DFT results

Calculations on the reaction Ir(C2H4)2(Cp)* → Ir(C2H4)(Cp)* + C2H4* on Ir(100) with RPBE//rev-vdW-DF2 (remark: this method puts whole depositions too far uphill; an adsorbate's ring lies on the surface, and has nearly left its metal) yield a reaction energy for separately adsorbed reactants and products of -2.88 eV.
Calculations on the reaction Al(N(CH3)2)(Me-amd)* → Al(Me-amd)* + N(CH3)2* on Al/Cu-terminated η2-CuAl(001) (axes b < c < a) (Me-amd: N,N'-dimethylacetamidinate) with optB88-vdW//rev-vdW-DF2 (remark: this method puts whole depositions too far uphill) yield a reaction energy for separately adsorbed reactants and products of 0.37 eV.
Calculations on the reaction cyclo[C(CHCH)CHCHCHCH]* → cyclo[C(CHC)CHCHCHCH]* + H* on Al-terminated Ni2Al3(10-11) with rev-vdW-DF2 (remark: not checked against measurements) yield a reaction energy for separately adsorbed reactants and products of -0.20 eV.
Calculations on the etch step *Zn + *OH + HF(g) + NH3(g) → *Zn-F + H2O(g) + NH3(g) (HF turning OH into H2O, with NH3 as the proton's relay, with its F going to Zn) on amorphous InGaZnO4 with 6.9 OH per nm² (1.16 nm² cell) with HSE06-D3(BJ)//r²SCAN+rVV10 (remark: not checked against measurements; one patch of a glass that a learned potential made; the product is barely a minimum; the surface is metastable, as it has a lower form) yield a reaction energy with products still adsorbed, relative to the separated reactants of -1.70 eV.
With optB88-vdW//rev-vdW-DF2, we obtain for the reaction AlH(CH3)Cl* → Al(CH3)Cl* + H* on Al-terminated NiAl(100) (remark: this method puts whole depositions too far uphill) a reaction energy for separately adsorbed reactants and products of -0.02 eV.
Calculations on the elementary step AlH3* + * → AlH2* + H* on Pt(111) with r²SCAN+rVV10//rev-vdW-DF2 (remark: this method puts whole depositions too far uphill; a bond is so stretched that an adsorbate may be little more than its pieces) yield a reaction energy for separately adsorbed reactants and products of -0.30 eV.
With optB88-vdW//rev-vdW-DF2, we obtain for the dissociation step *CCC → *C2 + *C on the (111) facet of Ni (remark: not checked against measurements) a reaction energy for separately adsorbed reactants and products of 0.30 eV.
With rev-vdW-DF2//r²SCAN+rVV10, we obtain for the reaction O-GaMe2* + glycol → O-GaMe(OCH2CH2OH)* + CH4 (co-reactant's ligand exchange; following O-H* + GaMe3 → O-GaMe2* + CH4; the grafted Ga is bonded to one O and one OH of the surface) on α-cristobalite SiO2(101) surface with 4.9 single silanol groups/nm² (simulation cell of area 1.63 nm²) (remark: not checked against measurements) an energy of the separated products relative to the separated reactants of -0.78 eV, an overall reaction energy at the most favourable site found (isolated reactants → isolated products) of -1.48 eV, a relative energy of the adsorbed product state before desorption (separated reactants = 0) of -0.97 eV and an energy change on desorption of the product molecule (adsorbed → gas) of 0.20 eV.